formula	space group	case	theory	remark	result
AlIn$_{6}$	C2/m	(110) face, 9.6 Å thick film	DFT-PBE	doubtful	density of states within about 0.2 eV of the Fermi energy 0.397 states/eV per atom
Mg3Cd	-	(10-11) film, about 7 Å thick, with Hg for the outermost Cd	revPBE	doubtful: the k-mesh, or the interpolation on it, may be too coarse	density of states within about 0.2 eV of the Fermi energy 0.354 states/eV per atom
Ru	-	(0001) face, 8.5 Å thick film	DFT-PBE	-	density of states within about 0.2 eV of the Fermi energy 1.281 states/eV per atom
Ti$_{4}$CN$_{3}$	R-3m	(11-20) face, 4.5 Å thick film	DFT-PBEsol	-	density of states within about 0.2 eV of the Fermi energy 0.430 states/eV per atom
SnSi$_{2}$Ge$_{3}$	P3m1	-	DFT-PBE	-	density of states within about 0.2 eV of the Fermi energy 0.059 states/eV per atom
Si2CGe	Pmn21	-	revPBE	-	density of states within about 0.2 eV of the Fermi energy 0.128 states/eV per atom
L12 FeNi$_{3}$	Pm-3m	(111) face, 8.0 Å thick film	WC	-	density of states within about 0.2 eV of the Fermi energy 0.778 states/eV per atom; maximum atom-resolved spin moment 2.962 μB
Li	Fm-3m	(001) surface, 8.6 Å film	DFT-PBE	-	density of states within about 0.2 eV of the Fermi energy 0.526 states/eV per atom